Calculations on AgScSe$_{2}$ (space group P2$_{1}$2$_{1}$2$_{1}$) with DFT-r2SCAN yield a formation energy of -1.27 eV/atom. Calculations on nickel digermanide (space group Fm$\bar{3}$m) with DFT-r2SCAN yield a formation energy of -0.13 eV/atom. Calculations on NiMgSi (space group P4/nmm) with DFT-HSE06 (remark: doubtful: it includes the strain energy of another functional's geometry) yield a formation energy of -0.38 eV/atom. With DFT-PBEsol, we obtain for NbCu2Zn3 (space group P4/mmm) a formation energy of -0.10 eV/atom. Calculations on Na$_{2}$RbP (space group Pmmn) with DFT-HSE06 yield a formation energy of -0.31 eV/atom. Calculations on Pd$_{3}$Ca$_{2}$ (space group P4/mbm) with DFT-r2SCAN yield a formation energy of -0.63 eV/atom. Calculations on LaPd4Hg (space group F-43m) with DFT-r2SCAN yield a formation energy of -0.69 eV/atom. Calculations on Ni$_{3}$PtSc$_{4}$ (space group R$\bar{3}$m) with r²SCAN+rVV10 (remark: doubtful: it includes the strain energy of another functional's geometry) yield a formation energy of -0.70 eV/atom.